Simulation summary

| compound | system | theory | dNN(Cr–P) at q = +1 [Å] | magnitude of the Cr displacement from its lattice site for defect charge +1 [Å] | dNN(Cr–P) at q = 0 [Å] | magnitude of the Cr displacement from its lattice site for defect charge 0 [Å] | dNN(Cr–P) at q = -1 [Å] | magnitude of the Cr displacement from its lattice site for defect charge -1 [Å] |
|---|---|---|---|---|---|---|---|---|
| zinc-blende GaP | Cr(Ga) center | hybrid DFT (HSE06) | 2.33 | 0.09 | 2.35 | 0.06 | 2.37 | 0.01 |